We ran GGA-PBEsol on CaIn2Te3S [C2] and found that its hole effective mass (harmonic mean over directions) is 0.485 m0.
We ran rev-vdW-DF2 on tetragonal O$_4$STe$_3$Zr$_4$ [I4mm, #107] (remark: doubtful) and found that its hole effective mass (harmonic mean over directions) is 0.364 m0.
We ran DFT-LDA on HgB2SnO6 [R-3] and found that its hole effective mass (harmonic mean over directions) is 1.721 m0.
We ran GGA-PBEsol on tetragonal Cl$_2$Cs$_2$F$_2$Pb [I4/mmm, #139] and found that its hole effective mass (harmonic mean over directions) is 0.652 m0, its VRH shear modulus G is 10.88 GPa, its modulus of elasticity (Hill average) is 28.37 GPa, its single-crystal elastic constant C11 is 58.06 GPa and its single-crystal elastic constant C12 is 20.37 GPa.